A thin film exposing the (100) face of AuAl (~13 Å thick, outermost Al replaced by Tl) was studied in DFT (r2SCAN), where its work function equals 3.90 eV.
The (11-20) surface plane of NbSiC2 [P3m1, no. 156] (6.4 Å thin film) was studied in DFT (PBE), where its density of states within about 0.2 eV of the Fermi level equals 0.251 states/eV per atom.
A nanosheet of MoReS4 [Cm, no. 8] (1 ML) was studied in DFT-LDA, where its work function equals 4.75 eV.
The (10-10) surface plane of wurtzite ZnS (6.6 Å thin film) was studied in Stillinger-Weber (force field), where its surface energy equals 1.03 J/m2.